First-principles data

* amorphous SiO2 surface with OH at an areal density of 4.1 nm⁻², N atom (in a molecule with no bond to the surface; bonded to 3 C; accepting an H bond from O) of intact adsorbed NEt3, areal coverage of 0.69 per square nanometer: r²SCAN ΔSCF on r²SCAN+rVV10 geometries (remark: not checked against measurements; one small patch, and a learned potential made the glass; the surface is metastable, as it has a lower form; at best metastable, as a reacted form is lower) core-level N 1s binding-energy shift (relative to N bonded to 3 C in gaseous NEt3) 0.65 eV, initial-state part of the N 1s shift (relative to N bonded to 3 C in gaseous NEt3) 1.37 eV, final-state (screening) part of the N 1s shift (relative to N bonded to 3 C in gaseous NEt3) -0.72 eV
* bare Ru(0001), N atom (bonded to 2 C and Hf, and to Ru of the surface; one of 3 alike) of intact adsorbed Hf(NEtMe)4, coverage 0.63 per nm²: r²SCAN ΔSCF on r²SCAN+rVV10 geometries (remark: not checked against measurements) core-level N 1s binding-energy shift (relative to N bonded to 2 C and Hf in gaseous Hf(NEtMe)4, after adding the adsorbate-free surface's work function) 0.89 eV, initial-state part of the N 1s shift (relative to N bonded to 2 C and Hf in gaseous Hf(NEtMe)4, after adding the adsorbate-free surface's work function) 3.10 eV, final-state (screening) part of the N 1s shift (relative to N bonded to 2 C and Hf in gaseous Hf(NEtMe)4, after adding the adsorbate-free surface's work function) -2.21 eV